DFT results

| compound | symmetry | theory | volume per atom [Å^3/atom] |
|---|---|---|---|
| AgPb2 | P6/mmm | DFT (PBE) | 27.9 |